Crystal & Space group & System & Functional & Result \\
\hline
Cs2NbSBr5 & I4mm & neutral Cs vacancy, 36-atom cell & HSE06 & theoretical largest eigenvalue gap in the neighborhood of the Fermi level 2.421 eV; theoretical energy of the lowest unoccupied state relative to the highest occupied state 0.000 eV \\
FrAgS (francium silver sulfide) & Cmcm, #63 & - & r2SCAN & cell volume per atom 36 A^3/atom \\
intermetallic Pd2InAl & P4/mmm, #123 & (110) surface plane, t_film = 13.0 Å & r2SCAN & surface energy 1.1 J m⁻² \\
Ca3Mg4Ge4 (calcium magnesium germanide) & C2/m, #12 & neutral magnesium-site vacancy, 33-atom cell, chemical potentials of the pure elements & r2SCAN & E_f 1.1 eV \\
InPS2Se2 & C2, #5 & - & r2SCAN & average electron effective mass 0.87 m_e \\
2H-silicon carbide & - & substitutional gold impurity at the silicon site, 6.25% Au doping & TASK & net spin magnetisation per cell 3 Bohr magnetons; highest spin moment of any atom 0.569 Bohr magnetons \\
Y2CI2 & R-3m, #166 & freestanding sheet, 2-layer stack & HSEsol & electron affinity (EA) 4.5 eV \\
BaLa2Se3 (barium lanthanum selenide) & P-3m1, #164 & (10-10) surface plane, t_film = 3.8 Å & r2SCAN & vacuum work function 3.0 eV \\
D022 vanadium trialuminide & - & substitutional silver impurity at the aluminum site (site 1 of 2), 1/27 substitution & PBEsol & energy of substitution 1.0 eV \\
intermetallic La4RuCu3 & Pmm2, #25 & - & HSE06 & density of states within about 0.4 eV of the Fermi energy 0.644 states/eV per atom \\
intermetallic SrCaAg2 & P4/mmm, #123 & - & PBEsol & lowest ω_opt(Γ) (< 0 if imaginary) 66.06 1/cm \\
Sr2CN2ClBr & Cm, #8 & substitutional gallium impurity at the carbon site, 12.5% Ga doping & vdW-DF-C09 & net spin magnetisation per cell 1 Bohr magnetons; highest spin moment of any atom 0.561 Bohr magnetons \\